formula; space group; system; theory; result
tetragonal Cs3RbS2; P-4m2; at a pressure of 1.5 GPa; DFT-r2SCAN; "lowest q = 0 optical phonon frequency ν_opt (minus sign if imaginary) 46.44 cm⁻¹; one-third of the trace of the high-frequency dielectric tensor 3.332; static refractive index n(0) averaged over directions 1.825; ne − no 0.000"
PtCu3; Pm-3m; +2.4% biaxial strain in the (001) plane; DFT-r2SCAN; lowest q = 0 optical phonon frequency ν_opt (minus sign if imaginary) 125.8 cm⁻¹